Calculated properties

Q: What does DD-PBE0 on HSE06 geometries give for B on Al's site in wurtzite AlN (P63mc) (charge +1, spin 1/2, about Cs symmetry, nucleus: N with 1 B at 1.53 Å and 3 Al at 1.96 to 1.98 Å, 3.21 Å from the atom with the most spin, mean of 2 alike)?
A: The ¹⁴N isotropic hyperfine coupling constant is 1.01 MHz, the ¹⁴N anisotropic hyperfine constant b (A∥ = a + 2b) is 0.98 MHz, the e²Qq/h (¹⁴N) is -1.27 MHz and the N↑ − N↓ in the atom's Voronoi cell is 0.015 electrons.

Task: estimate the ωB97M-V//r2SCAN+rVV10 result for the reaction OH* + toluidine → C7H8N* + H2O (toluidine = p-toluidine) on amorphous HfO<sub>2</sub> film surface with an areal OH density of 6.7/nm² (surface cell area 1.19 nm²) (remark: r2SCAN+rVV10 missed its lab check on barriers; one patch of a glass that a learned potential made).
Answer: reaction barrier from the adsorbed state 1.24 eV and transition-state energy relative to the separated reactants -0.42 eV

Task: estimate the harmonic transition-state theory on optB88-vdW//rev-vdW-DF2 result for the step AlH(CH<sub>3</sub>)<sub>2</sub>I* + Cu* → AlH(CH<sub>3</sub>)I* + Cu(CH<sub>3</sub>)* on the Al-terminated (001) facet of the θ phase of CuAl<sub>2</sub> (remark: the same calculation in rev-vdW-DF2 missed its lab check on barriers; the saddle is only one stage's, and another may be higher; DFT didn't follow the whole path).
Answer: log₁₀(k_−1/s⁻¹), reverse step, per site with θ = 1 for each reacting adsorbate, T = 300 °C 6.7

Task: estimate the HSE result for interstitial Mo in B-Ta2O5 (C2/c) (remark: a lower state may be missing; this method missed its lab check on levels).
Answer: E<sub>ZPL</sub> (electron capture, initial charge +5) 2.51 eV, d<sub>FC</sub> (electron capture, initial charge state +5) 1.06 eV, ⟨ħω⟩ (e⁻ capture, initial q = +5) 78 meV, S (Huang–Rhys, lower bound) for e⁻ capture at q = +5 13.6, classical ΔE<sub>b</sub> for nonradiative electron capture at charge +5 0.50 eV and luminescence peak if a centre of charge +5 captures an electron radiatively 1.45 eV

Q: What does HSE06 on r2SCAN geometries give for the 90° Shockley partial dislocation in BP (F-43m, no. 216) (Burgers vector 1/6⟨112⟩, line along ⟨110⟩, glide plane (111), core structure: glide set, with the single-period reconstruction, dipole array with cores 16 Å apart) (remark: this method missed its lab check; the cell has little or no gap, so it may not be converged; an electronic state is unsure)?
A: The highest occupied level relative to the bulk VBM, over both cores (bulk band gap 1.96 eV) is 0.12 eV and the energy of the lowest empty state with respect to the top of the bulk valence band, taken over both cores, at a bulk energy gap of 1.96 eV is 0.18 eV.

Task: estimate the r2SCAN on PBEsol geometries result for Cu_Al at the 1/2⟨110⟩ edge dislocation in Al (Fm-3m, no. 225) (1/2⟨110⟩(111) slip system, dislocation line along ⟨112⟩, one defect every 9.8 Å along the dislocation) (remark: this method missed its lab check).
Answer: binding energy to the dislocation (positive = attractive) 0.23 eV

Q: What does transition-state theory on rev-vdW-DF2 on r2SCAN+rVV10 geometries give for one H2O molecule in amorphous HfAl2O5 (remark: not checked against measurements; a learned potential made the glass; may hold only below about 10^-1 Pa; for the intact gas, which may also react with the glass; may be too low, as a cell with no path isn't counted; uncertain by an order of magnitude or more; a real film may be far more permeable; in some cells the gas reacts beyond the saddle)?
A: The lg P at 25 °C (permeability P in mol/(m·s·Pa), dilute permeant, median over 2 cells) is -48.8.

Q: What does ωB97X-D3(BJ) give for gaseous RhF(OH)⁺ (triplet, cation of: fluoro(hydroxo)rhodium)?
A: The harmonic wavenumber of normal mode 1 of 6 in order of increasing frequency is 179 cm-1, the harmonic wavenumber of normal mode 2 of 6 in order of increasing frequency is 199 cm-1, the harmonic wavenumber of normal mode 3 of 6 in order of increasing frequency is 614 cm-1, the harmonic wavenumber of normal mode 4 of 6 in order of increasing frequency is 773 cm-1, the harmonic wavenumber of normal mode 5 of 6 in order of increasing frequency is 825 cm-1 and the harmonic wavenumber of normal mode 6 of 6 in order of increasing frequency is 3727 cm-1.

Q: What does r²SCAN give for manganese on the aluminum sublattice at an SISF on (111) in Al<sub>3</sub>Sc (Pm-3m, no. 221) (displacement vector 1/3[-1-12])?
A: The magnetic moment of Mn at the site nearest the fault plane is 3.58 μ_B and the μ(Mn) far from the fault is 3.67 μ_B.

Q: What does HSE06 on r2SCAN geometries give for an O atom (bonded to 2 Ga and 1 Zn at 1.80 to 1.90 Å) in amorphous InGaZnO<sub>4</sub> cooled from the melt at 3 K/ps (no defects, quench #4) (remark: such values missed their lab check; a learned potential made the glass)?
A: The ¹⁷O C_Q is 5.66 MHz.

Q: What does CCSD(T)//ωB97X-D3(BJ) give for the gas-phase dissociative electron attachment e⁻ + SiCl2(SMe2) → SiCl(SMe2) + Cl⁻ (remark: not checked against measurements)?
A: The minimum energy thermochemically required for the reaction at 0 K is 0.73 eV.

Q: What does transition-state theory on optB88-vdW//r2SCAN+rVV10 give for the reaction Si-H* + SiH2I2 → Si-I* + SiH3I on Si(100)-2×1:H, with a single H on every dimer atom (supercell area 1.18 nm², p<sub>gas</sub> = 10 Pa) (remark: r2SCAN+rVV10 missed its lab check on sticking probabilities)?
A: The Arrhenius activation energy for reaction from the adsorbed state (250 °C) is 1.32 eV, the log10 of the rate constant from the adsorbed state in s⁻¹ at 250 °C is 0.4, the log10(k_−1/s⁻¹) for the reverse step at 250 °C is -1.8 and the log10 of the probability of reaction per gas-surface collision at 250 °C is -12.7.

Q: What does r²SCAN give for vacancy-compensated Sr-doped Pca2₁ HfO<sub>2</sub>, Sr on 3.12% of cation sites and vacancies on 1.56% of O sites ((001) film, +2% biaxial strain, Hf<sub>31</sub>SrO<sub>63</sub> SQS cell, single domain, axis 1 = long axis, axis 3 ∥ P (fluorite reference)) (remark: not checked against measurements)?
A: The piezoelectric stress coefficient e<sub>33</sub> is -2.19 C/m2, the piezoelectric stress coefficient e<sub>31</sub> is -3.77 C/m2, the piezoelectric stress coefficient e<sub>32</sub> is -2.19 C/m2, the piezoelectric stress coefficient e<sub>15</sub> is -0.75 C/m2 and the piezoelectric stress coefficient e<sub>24</sub> is 0.27 C/m2.

Q: What does DD-PBE0 on HSE06 geometries give for a C<sub>O</sub> center in rock salt MgO (q = -1, S = 1/2, approximately D<sub>3d</sub> symmetry)?
A: The combined contribution of all carbon atoms to the net spin magnetisation is 0.70 electrons, the combined contribution of all magnesium atoms to the net spin magnetisation is 0.17 electrons and the combined contribution of all oxygen atoms to the net spin magnetisation is 0.12 electrons.

Q: What does r2SCAN + T-matrix and Boltzmann transport give for an Er<sub>Ga</sub> center in wurtzite GaN (uncharged defects at 1E20/cm3, mean over crystal directions) (remark: this method missed its lab check)?
A: The κ<sub>lat</sub> at 300 K with boundary scattering (L = 20 nm) is 16.9 W m⁻¹ K⁻¹, the κ<sub>lat</sub> at 300 K with boundary scattering (L = 100 nm) is 36.5 W m⁻¹ K⁻¹ and the κ<sub>lat</sub> at 300 K with boundary scattering (L = 1000 nm) is 61.4 W m⁻¹ K⁻¹.

Q: What does r2SCAN+rVV10 give for AlCl3 on the 0.25 ML fcc-O (2×2) precovered Ir(111) surface (molecularly adsorbed at 0.98 per nm²)?
A: The deformation energy of the surface is 0.29 eV, the deformation energy of the adsorbate is 0.78 eV, the ΔE<sub>int</sub> of the deformed adsorbate and slab is -3.40 eV, the nonlocal correlation contribution to the adsorption energy (dispersion) is -0.50 eV, the ΔZPE_ads is 0.03 eV and the top harmonic vibrational wavenumber of the adsorbate is 675 cm-1.